Computed values

According to r2SCAN meta-GGA, an unsupported 0.64-nm-thick nanosheet with (110) faces, made of AlIr (Pm-3m) (3 atomic layers, with 7.9 H atoms/nm² adsorbed in an ordered layer on the top face, 300 K, current along [1-10]) (remark: not checked against measurements) has a ballistic conductance per width (Fermi level shifted by -0.2 eV) of 5.22 G₀/nm, a ballistic conductance per width (Fermi level shifted by -0.1 eV) of 4.83 G₀/nm, a ballistic conductance per width (Fermi level shifted by +0.1 eV) of 3.71 G₀/nm and a ballistic conductance per width (Fermi level shifted by +0.2 eV) of 3.39 G₀/nm.
At the RPBE on rescaled r2SCAN geometries level, an unsupported 0.61-nm-thick nanosheet with (110) faces, made of NiAl (nickel monoaluminide) (Pm-3m) (3 atomic layers, with 8.6 Cl atoms/nm² adsorbed in an ordered layer on the top face, 300 K, current along [001]) (remark: not checked against measurements; the adsorbed atoms are so close that they probably repel and overlap) shows a ballistic conductance per width (Fermi level shifted by -0.2 eV) of 6.55 G₀/nm, a ballistic conductance per width (Fermi level shifted by -0.1 eV) of 6.06 G₀/nm, a ballistic conductance per width (Fermi level shifted by +0.1 eV) of 6.54 G₀/nm and a ballistic conductance per width (Fermi level shifted by +0.2 eV) of 6.73 G₀/nm.
At the PBEsol + non-self-consistent spin-orbit coupling on rescaled r2SCAN geometries level, a free-standing 2.41 nm thick (100) film of CoSi (P213) (44 atomic layers, both faces Co/Si-terminated and cut 0.87 Å above the next Co/Si layer, 300 K, current along the more conductive in-plane <100> axis) (remark: not checked against measurements; functionals differ widely on its moments) shows a ballistic conductance per width of 6.27 G₀/nm, a ballistic conductance per cross-sectional area of 0.202 ×10¹⁵ S/m², a ratio to the bulk's ballistic conductance per area of 2.71 and a ratio to the bulk's conductivity (at the same constant relaxation time) of 2.27.
According to PBEsol on rescaled r2SCAN geometries, an unsupported 3.1-nm-thick nanosheet with (111) faces, made of Cu (copper) (Fm-3m) (15 atomic layers, with 9 F atoms/nm² adsorbed in an ordered layer on the top face, 300 K, current along [10-1]) (remark: not checked against measurements) has a ballistic conductance per width (Fermi level shifted by -0.2 eV) of 35.1 G₀/nm, a ballistic conductance per width (Fermi level shifted by -0.1 eV) of 35.7 G₀/nm, a ballistic conductance per width (Fermi level shifted by +0.1 eV) of 35.7 G₀/nm and a ballistic conductance per width (Fermi level shifted by +0.2 eV) of 36.0 G₀/nm.
According to r2SCAN meta-GGA, an unsupported 0.59-nm-thick nanosheet with (101) faces, made of MoSi2 (moly disilicide) (I4/mmm) (6 atomic layers, both faces Si-terminated and cut 0.99 Å above the next Mo layer, with 7.4 H atoms/nm² adsorbed in an ordered layer on the top face, 300 K, current along [1-1-1]) (remark: not checked against measurements) has a ballistic conductance per width of 2.81 G₀/nm, a ballistic conductance per cross-sectional area of 0.368 ×10¹⁵ S/m², a ratio to the bulk's ballistic conductance per area of 2.72, a ratio to the bulk's conductivity (at the same constant relaxation time) of 1.48 and a ratio to the clean film's ballistic conductance (along the same crystal direction) of 0.608.
At the r2SCAN meta-GGA level, an unsupported 0.21-nm-thick nanosheet with (0001) faces, made of VSi2 (vanadium disilicide) (P6222) (1 atomic layer, 300 K, current along [10-10]) (remark: not checked against measurements; magnetic here, unlike the bulk, perhaps spuriously) shows a ballistic conductance per width (Fermi level shifted by -0.2 eV) of 4.01 G₀/nm, a ballistic conductance per width (Fermi level shifted by -0.1 eV) of 3.82 G₀/nm, a ballistic conductance per width (Fermi level shifted by +0.1 eV) of 4.00 G₀/nm and a ballistic conductance per width (Fermi level shifted by +0.2 eV) of 4.07 G₀/nm.
At the RPBE on rescaled r2SCAN geometries level, a free-standing 0.89 nm thick (110) film of Mo (Im-3m) (4 atomic layers, 300 K, current along [001]) (remark: not checked against measurements) shows a ballistic conductance per width (Fermi level shifted by -0.2 eV) of 17.9 G₀/nm, a ballistic conductance per width (Fermi level shifted by -0.1 eV) of 19.1 G₀/nm, a ballistic conductance per width (Fermi level shifted by +0.1 eV) of 21.0 G₀/nm and a ballistic conductance per width (Fermi level shifted by +0.2 eV) of 21.8 G₀/nm.
At the RPBE on rescaled r2SCAN geometries level, a free-standing 0.21 nm thick (001) film of TiSi2 (Fddd) (with a the shortest axis and c the longest, 1 atomic layer, 300 K, current along [1-10]) (remark: not checked against measurements) shows a ballistic conductance per width of 2.85 G₀/nm, a ballistic conductance per cross-sectional area of 1.02 ×10¹⁵ S/m², a ratio to the bulk's ballistic conductance per area of 1.67, a ratio to the bulk's conductivity (at the same constant relaxation time) of 1.50 and a share of the ballistic conductance in the majority spin channel of 39 %.
According to RPBE on rescaled r2SCAN geometries, a free-standing 1.78 nm thick (111) film of Ir (Fm-3m) (8 atomic layers, with 7.8 N atoms/nm² adsorbed in an ordered layer on the top face, 300 K, current along [1-21]) (remark: not checked against measurements) has a ballistic conductance per width (Fermi level shifted by -0.2 eV) of 34.1 G₀/nm, a ballistic conductance per width (Fermi level shifted by -0.1 eV) of 34.2 G₀/nm, a ballistic conductance per width (Fermi level shifted by +0.1 eV) of 33.7 G₀/nm and a ballistic conductance per width (Fermi level shifted by +0.2 eV) of 33.8 G₀/nm.
According to r2SCAN meta-GGA, an unsupported 0.44-nm-thick nanosheet with (100) faces, made of Ru2Si (Pnma) (10 atomic layers, both faces Ru-terminated and cut 0.18 Å above the next Si layer, 300 K, current along [001]) (remark: not checked against measurements; magnetic here, unlike the bulk, perhaps spuriously; functionals differ widely on its moments; a lower magnetic state may have been missed) has a ballistic conductance per width (Fermi level shifted by -0.2 eV) of 2.81 G₀/nm, a ballistic conductance per width (Fermi level shifted by -0.1 eV) of 2.54 G₀/nm, a ballistic conductance per width (Fermi level shifted by +0.1 eV) of 3.19 G₀/nm and a ballistic conductance per width (Fermi level shifted by +0.2 eV) of 3.61 G₀/nm.
According to PBEsol on rescaled r2SCAN geometries, a free-standing 1.05 nm thick (110) film of RuAl (Pm-3m) (5 atomic layers, with 7.9 Cl atoms/nm² adsorbed in an ordered layer on the top face, 300 K, current along [1-10]) (remark: not checked against measurements; functionals differ widely on its moments; the adsorbed atoms are so close that they probably repel and overlap) has a ballistic conductance per width (Fermi level shifted by -0.2 eV) of 11.7 G₀/nm, a ballistic conductance per width (Fermi level shifted by -0.1 eV) of 11.7 G₀/nm, a ballistic conductance per width (Fermi level shifted by +0.1 eV) of 8.38 G₀/nm and a ballistic conductance per width (Fermi level shifted by +0.2 eV) of 6.49 G₀/nm.
At the PBEsol on rescaled r2SCAN geometries level, an unsupported 0.46-nm-thick nanosheet with (111) faces, made of AlMo3 (Pm-3n) (7 atomic layers, both faces Al-terminated, 300 K, current along [1-21]) (remark: not checked against measurements) shows a ballistic conductance per width (Fermi level shifted by -0.2 eV) of 1.14 G₀/nm, a ballistic conductance per width (Fermi level shifted by -0.1 eV) of 2.02 G₀/nm, a ballistic conductance per width (Fermi level shifted by +0.1 eV) of 2.40 G₀/nm and a ballistic conductance per width (Fermi level shifted by +0.2 eV) of 2.50 G₀/nm.
According to PBEsol + non-self-consistent spin-orbit coupling, an unsupported 0.78-nm-thick nanosheet with (100) faces, made of Pt (platinum) (Fm-3m) (4 atomic layers, 300 K, current along [011]) (remark: not checked against measurements) has a ballistic conductance per width (Fermi level shifted by -0.2 eV) of 12.4 G₀/nm, a ballistic conductance per width (Fermi level shifted by -0.1 eV) of 12.8 G₀/nm, a ballistic conductance per width (Fermi level shifted by +0.1 eV) of 13.2 G₀/nm and a ballistic conductance per width (Fermi level shifted by +0.2 eV) of 11.3 G₀/nm.
According to PBEsol on rescaled r2SCAN geometries, an unsupported 0.61-nm-thick nanosheet with (111) faces, made of CoSi2 (cobalt disilicide) (Fm-3m) (6 atomic layers, both faces Si-terminated and cut 0.77 Å above the next Co layer, with 8.2 H atoms/nm² adsorbed in an ordered layer on the top face, 300 K, current along [1-21]) (remark: not checked against measurements) has a ballistic conductance per width of 4.11 G₀/nm, a ballistic conductance per cross-sectional area of 0.519 ×10¹⁵ S/m², a ratio to the bulk's ballistic conductance per area of 0.633, a ratio to the bulk's conductivity (at the same constant relaxation time) of 0.680 and a ratio to the clean film's ballistic conductance (along the same crystal direction) of 0.503.
At the RPBE on rescaled r2SCAN geometries level, an unsupported 0.57-nm-thick nanosheet with (110) faces, made of CuAl2 (copper dialuminide) (I4/mcm) (5 atomic layers, both faces Al-terminated and cut 1.35 Å above the next Al layer, with 4.9 Cl atoms/nm² adsorbed in an ordered layer on the top face, 300 K, current along [001]) (remark: not checked against measurements) shows a ballistic conductance per width of 4.73 G₀/nm, a ballistic conductance per cross-sectional area of 0.635 ×10¹⁵ S/m², a ratio to the bulk's ballistic conductance per area of 0.563, a ratio to the bulk's conductivity (at the same constant relaxation time) of 0.260 and a ratio to the clean film's ballistic conductance (along the same crystal direction) of 0.712.
According to PBEsol on rescaled r2SCAN geometries, an unsupported 0.66-nm-thick nanosheet with (111) faces, made of Rh (metallic rhodium) (Fm-3m) (3 atomic layers, 300 K, current along [1-21]) (remark: not checked against measurements) has a ballistic conductance per width (Fermi level shifted by -0.2 eV) of 18.7 G₀/nm, a ballistic conductance per width (Fermi level shifted by -0.1 eV) of 18.5 G₀/nm, a ballistic conductance per width (Fermi level shifted by +0.1 eV) of 17.0 G₀/nm and a ballistic conductance per width (Fermi level shifted by +0.2 eV) of 17.5 G₀/nm.